First-principles data

HSE06 on r2SCAN geometries predicts that an O atom (bonded to 2 In and 1 Ga; 3.78 Å from the defect) at an O vacancy (charge 0; the missing O was bonded to 1 Ga and 3 Zn; nearest metals Ga at 1.6 Å, Zn at 1.8 Å, Zn at 1.8 Å, Zn at 3.1 Å and Ga at 3.4 Å) in amorphous InGaZnO4 (cooled at 3 K/ps) (remark: such values missed their lab check; a learned potential made the glass) has a ¹⁷O NMR quadrupolar coupling parameter C_Q of 5.76 MHz.
r2SCAN with semicore states gives an O atom (bonded to 2 In and 2 Zn at 1.97 to 2.33 Å) in a-InGaZnO (In:Ga:Zn = 5:1:6) (pristine, quenched model 2) (remark: such values missed their lab check; a learned potential made the glass; the sign means little, as η is near 1) a ¹⁷O NMR quadrupolar coupling parameter C_Q of 2.15 MHz.